Within PBEsol, trigonal Ge3C [P3m1, trigonal] (under biaxial strain of -1.6% in the (10-10) plane) is found to have a density of states within about 0.2 eV of the Fermi level of 0.212 states/eV per atom, a mean Fermi velocity of 4.438 10⁵ m/s, a Drude plasma energy (mean over directions) of 3.293 eV, a resistivity times mean free path, ρλ (mean over directions) of 27.77 10⁻¹⁶ Ω m², an energy relative to the unstrained cell of 5.462 meV/atom and a mean in-plane stress, positive in tension of -3.280 GPa.

trigonal CaMg5As4 (calcium magnesium arsenide) [P-3m1, trigonal] was studied in MACE-MPA-0 (machine-learned potential) (remark: without LO-TO splitting), where its top optical phonon equals 266 cm-1.

Within rSCAN, cubic PtGaGe (platinum gallium germanide) [F-43m, cubic] is found to have a density of states within about 0.2 eV of the Fermi level of 0.314 states/eV per atom and a mean Fermi velocity of 9.744 10⁵ m/s.

rhombohedral TiO3 (titanium oxide) [R-3m, rhombohedral] was studied in PBEsol, where its net moment equals 0.50 μB/atom.

Within LDA (VWN), orthorhombic Ni2CuAl intermetallic [Pmmm, orthorhombic] is found to have a density of states within about 0.2 eV of the Fermi level of 0.362 states/eV per atom and a mean Fermi velocity of 5.262 10⁵ m/s.

trigonal In5AlP4Bi2 [P3m1, trigonal] was studied in PBEsol, where its energy of formation equals -0.07 eV/atom.

trigonal Zn3HgS2Te2 [P3m1, trigonal] was studied in r2SCAN, where its energy of formation equals -0.52 eV/atom.

tetragonal CdHgZn2Se4 (cadmium mercury zinc selenide) [P-42m, tetragonal] ([110]–[001] shear strain: +3%) was studied in PBEsol, where its lowest optical phonon at the zone centre (negative if imaginary) equals 30.45 cm⁻¹.

Within LDA, rhombohedral In4ZnAs4S [R3m, rhombohedral] is found to have an energy of formation of -0.29 eV/atom.

tetragonal In2Cu2Ag2TiZr [P-4m2, tetragonal] was studied in LDA, where its volume equals 16.3 Å³/atom.

TiW2CN2 [Cm] was studied in PBEsol, where its lowest optical phonon at the zone centre (negative if imaginary) equals 196.1 cm⁻¹.

monoclinic TaSn3Se8 (tantalum tin selenide) [P2/m, monoclinic] was studied in HSE06+D3(BJ), where its volume equals 24.0 Å³/atom.

cubic Na6OTe2 [Fm-3m, cubic] was studied in r2SCAN, where its static permittivity equals 13.4.

tetragonal Ru4Zn2GaGe (ruthenium zinc gallium germanide) [P4/mmm, tetragonal] was studied in optB88-vdW, where its energy of formation equals -0.07 eV/atom.

Within r2SCAN, hexagonal TaRhP (tantalum rhodium phosphide) [P-62m, hexagonal] is found to have a resistivity from phonons at 300 K (in the basal plane) of 122.7 μΩ cm, a resistivity from phonons at 300 K (along c) of 73.30 μΩ cm, an electron-phonon coupling constant λ of 0.471 and an electrons' mean free path at 300 K of 4.109 nm.

rhombohedral CaNa2GeCl6 [R3, rhombohedral] was studied in r2SCAN, where its theoretical band gap equals 4.39 eV.